Simulation summary

- monoclinic IGZO in P2/m, Mn on the Ga site (MnGa), Ga and Zn ordered in rows, charge +1, spin 3/2, about Cs symmetry, nucleus: Zn with 4 O at 1.96 to 2.04 Å, 3.36 Å from the atom with the most spin, mean of 2 alike: r²SCAN on HSE06 geometries ⁶⁷Zn quadrupolar coupling constant C_Q 12.8 MHz, Voronoi spin population of the atom 0.002 electrons
- zinc oxide, N–Cu defect pair (NO–CuZn), charge 0, spin 1, about C1 symmetry, nucleus: Zn with 1 N at 1.96 Å and 3 O at 1.97 to 2.00 Å, 3.16 Å from the atom with the most spin: PBEsol on HSE06 geometries ⁶⁷Zn quadrupolar coupling constant C_Q -9.76 MHz, Voronoi spin population of the atom 0.030 electrons